- K2HfCl8 (C2/m): r2SCAN+rVV10 average QTAIM charge of K 0.88 e, average QTAIM charge of Hf 2.52 e, average QTAIM charge of Cl -0.54 e
- La2YScBi4 (#10): r2SCAN+rVV10 reflectance at a wavelength of 450 nm 43 %, reflectance at a wavelength of 550 nm 41 %, reflectance at a wavelength of 633 nm 42 %, reflectance at a wavelength of 650 nm 42 %
- NaTl2TiBr6 (P-1): r2SCAN+U+rVV10 effective electron mass at 5° to the a direction 2.2 m0, conduction-band effective mass at 13° from the c axis 7.1 m0, conduction-band effective mass 13° off the ac-plane normal 7.5 m0
- V5Ge2As (#140): DFT-r2SCAN interband ε2 at 0.5 eV 87, interband ε2 at 0.75 eV 39, interband ε2 at 1 eV 30, interband ε2 at 1.25 eV 23, interband ε2 at 1.5 eV 24, interband ε2 at 2 eV 22
- KMgZnBr5 (C2/c): r2SCAN+rVV10 effective mass of electrons at an angle of 3° to the normal of the ab plane 0.32 m0, b-axis electron effective mass 0.34 m0, effective electron mass at 3° to the a direction 0.38 m0
- LaCrFeC2 (#119): DFT-r2SCAN unsigned quadrupole coupling constant (QCC) of Cr 17.8 MHz, highest Cr NQR frequency 8.90 MHz, EFG Vzz (Fe) 2.84 ×10²¹ V/m², ηQ(Fe) 0.00, EFG Vzz (C) -0.99 ×10²¹ V/m², ηQ(C) 0.90
- LaPdZn3 (#63): DFT-r2SCAN resistivity–mean free path product along the worst axis 37.9 ×10⁻¹⁶ Ω m²
- Pt4B (#166): DFT-r2SCAN interband ε2 at 0.5 eV 113, interband ε2 at 0.75 eV 77, interband ε2 at 1 eV 43, interband ε2 at 1.25 eV 29, interband ε2 at 1.5 eV 21, interband ε2 at 2 eV 14
- Cs4Mn3SnBr12 (Im-3m): r2SCAN+U+rVV10 Sn 5p orbital occupancy per atom 1.5, Br 4p orbital occupancy per atom 5.6, bromine 4p band centre (filled states only, valence band top at zero) -2.34 eV
- Ba3Pd2Bi7 (#65): r2SCAN+rVV10 absorption cross section per particle volume (C_abs/V) for a small sphere immersed in water, 400 to 700 nm 20 μm²/μm³, absorption cross section per particle volume (C_abs/V) for a small sphere immersed in water, 700 to 1350 nm 5.2 μm²/μm³
- K3Zn2Cl2F5 (I4/mmm): DFT-r2SCAN average QTAIM charge of K 0.87 e, average QTAIM charge of Zn 1.45 e, average QTAIM charge of Cl -0.74 e, average QTAIM charge of F -0.81 e
- YPtZn4 (Cmcm): DFT-r2SCAN volume per atom 17 Å3/atom
- La3Pd4Sn7 (C2/m): DFT-r2SCAN mean Bader atomic volume of lanthanum 23.0 Å^3, mean Bader atomic volume of palladium 22.8 Å^3, mean Bader atomic volume of tin 24.5 Å^3
- Ti8VGa2 (#71): DFT-r2SCAN ωp 1.99 eV, RMS Fermi velocity 1.62 ×10⁵ m/s, λ × ρ0 22.0 ×10⁻¹⁶ Ω m², minimum unscreened plasma frequency 1.26 eV, largest principal value of ωp 2.66 eV, product of resistivity and electron mean free path along the most favourable axis 12.5 ×10⁻¹⁶ Ω m²
- NiPd2Cu (P4/mmm): DFT-r2SCAN interband ε2 at 0.5 eV 64, interband ε2 at 0.75 eV 48, interband ε2 at 1 eV 30, interband ε2 at 1.25 eV 28, interband ε2 at 1.5 eV 27, interband ε2 at 2 eV 17
- Tl3La3HfS8 (#166): r2SCAN+rVV10 shifted to the HSE06 gap theoretical excess of the optical onset over the energy gap 0.89 eV, energy at which direct absorption first reaches 10 per micrometre 3.27 eV, direct optical absorption coefficient α at λ = 589 nm 0.049 per μm, photovoltaic efficiency limit of a 0.5 μm film from direct optical transitions 8.3 %